According to r2SCAN+rVV10, YGaS3 (Ama2) has an exfoliation energy per unit area of 10.9 meV Å⁻², an exfoliation energy of 27 meV atom⁻¹, an E<sub>exf</sub> (lower-energy stacking) of 15.0 meV Å⁻², an ionization potential (IP) of the isolated layer of 7.18 eV and an electron affinity of the monolayer of 4.76 eV.
At the r2SCAN level, the (0001) surface of Nb5Si3 (P63/mcm) (ending in half a plane of Nb over Nb3Si3) shows a work function φ of 3.61 eV.